First-principles data

- O_i near the a-HfO2/a-InGaZn4O7 interface, interface 2, 1.6 Å deep in a-HfO2, charge +2 bonded to 1 O, charge -2 bonded to 1 Hf + 1 In + 2 Zn: HSE06 (remark: one site in one model; the defect moves or rebonds away from this site; its depth differs with its charge; this method missed its lab check; includes rebonding) vertical level above valence band of amorphous InGaZn4O7 (charge -1 to -2) 3.29 eV, relaxation energy after the vertical transition (charge -1 to -2) 1.30 eV, mass-weighted displacement ΔQ between the charge states (-1/-2) 12.8 amu^½ Å
- Cu_i near the a-Al2O3/a-InGaZn4O7 interface, distance to interface 1 = 1.8 Å, in a-Al2O3, CN(O) = 4 at q = +3, CN(O) = 4 at q = +1: HSE06 (remark: one site in one model; the glass itself may hold the carrier; not converged with the cell's size; this method missed its lab check; includes rebonding) vertical level above valence band of amorphous InGaZn4O7 (charge +3 to +2) 1.55 eV, relaxation energy after the vertical transition (charge +3 to +2) 1.32 eV, mass-weighted displacement ΔQ between the charge states (+3/+2) 5.4 amu^½ Å